DFT results

| Crystal | Case | Theory | Result |
|---|---|---|---|
| gaseous Se(NH2)2 | - | PBE0-D3(BJ) | Se-N distance (centre to ligand) 1.830 Å; intrinsic atomic orbital charge on the central Se 0.46 e; Bader charge on the central Se 0.75 e |
| gaseous Se(NMe2)(OH)⁻ | doublet, anion of: (dimethylamido)(hydroxo)selenium | ωB97X-D3(BJ) | Se-N distance 1.974 Å; Se-O distance 2.096 Å; N-Se-O angle 153 degrees |